Simulation summary

| Formula | Case | Theory | Remark | Result |
|---|---|---|---|---|
| the aqueous cleavage of the Si-C bond of Si(CH3)2(OH)-CH3 (a cluster model of a low-k organosilicate) by acid hydrolysis with H3O⁺ | 3 further explicit waters, etchant at 1 mol/L, dissociative path | ωB97M-V/C-PCM//B3LYP-D4 | this method missed its lab check; the change with temperature is unreliable; probably too high, as the hydronium must stay beside the bond | log10(k_Eyring/s⁻¹) per bond at 80 °C with 1 mol/L etchant -12.2; log10(k_Eyring/s⁻¹) per bond at 160 °C with 1 mol/L etchant -9.3 |
| the reaction Al(Me-amd)(CH3)2* → Al(Me-amd)(CH3)* + CH3* on Al/Ni-terminated NiAl(110) | Me-amd: N,N'-dimethylacetamidinate | harmonic transition-state theory on r2SCAN+rVV10//rev-vdW-DF2 | the same calculation in rev-vdW-DF2 missed its lab check on barriers | base-10 logarithm of the forward reaction rate constant in s⁻¹ at 200 °C 11.0; base-10 logarithm of the forward reaction rate constant in s⁻¹ at 300 °C 11.4; base-10 logarithm of the forward reaction rate constant in s⁻¹ at 400 °C 11.7; log10(k_rev/s⁻¹) at 300 °C, per site at unit coverages 8.8; reactive sticking coefficient at 300 °C (log10) 0.0 |
| near-interface Si dangling bond backed by three C, SiO₂ on 4H-SiC(11̄00) | 0.2 Å into the 4H-SiC from interface 1, total charge 0, reaction: Si• + H2 → Si-H + H | LC-ωPBE | one path at one site in one model; the end was held apart, and is no minimum; a doubtful saddle; no saddle lies above both ends; the same calculation in HSE06 missed its lab check | reverse barrier 0.00 eV |
| WSi2 | step along [001] on the (110) surface, C11b structure, unreconstructed, one layer high, from the vicinal (530) surface with terraces 9.1 Å wide, mean over the Si atoms with 6 neighbours within 3.13 Å | PBEsol | - | outward displacement from the bulk position normal to the vicinal surface 0.01 Å; mean bond strain with respect to the bulk crystal -0.1 % |